{"compound": "ordered HfSe₁.₅S₀.₅", "space_group": "P3̄m1", "system": "valence-band holes", "method": "r2SCAN with spin–orbit coupling", "remark": "The undoped crystal's own electrons and holes change the coefficient by 10 μV/K or more up to 10¹⁹ per cm³ at 900 K, and the second set's often at heavier doping and lower temperature too. Those values hang on the gap, and on giving electrons and holes the same relaxation time. r2SCAN usually makes a gap too narrow. HSE06 gives these bands a gap of 1.05 eV", "peak relaxation-time-normalized power factor at room temperature [×10¹⁰ W/(m K² s)]": 9.9, "peak relaxation-time-normalized power factor at 600 K [×10¹⁰ W/(m K² s)]": 25, "peak relaxation-time-normalized power factor at 900 K [×10¹⁰ W/(m K² s)]": 42}
{"compound": "ZrAuGa", "space_group": "P-6m2", "method": "PBEsol with spin–orbit coupling", "electron-phonon resistivity at 300 K [μΩ cm]": 51.0}